amorphous Ga-Zn oxide (Ga:Zn = 2:1), O atom (neighbours Ga at 1.86 Å (which has 4 O), Zn at 1.96 Å (2 O), Zn at 1.98 Å (5 O); 3.47 Å from the defect) at an O vacancy holding one H (charge -1; as H on metal; the missing O was bonded to 2 Ga and 1 Zn; nearest metals Ga at 1.4 Å, Zn at 1.8 Å, Ga at 2.2 Å, Ga at 3.1 Å and Ga at 3.2 Å) | DFT-r2SCAN (remark: not checked against measurements; a learned potential made the glass; metals trap two of the electrons; without the cell's charged background, about 0.2 eV higher per unit of positive charge; with the core hole its sign may differ) | initial-state contribution to the O 1s binding energy shift from the average over O atoms in the defect-free film: -0.32 eV | O 1s binding energy shift in the initial-state approximation, relative to the same atom without the defect: -0.74 eV